Simulation summary

When Ti₂CO₂ (space group C2/m, No. 12) is calculated with r2SCAN+rVV10, the V/N is 10.0 Å^3/atom.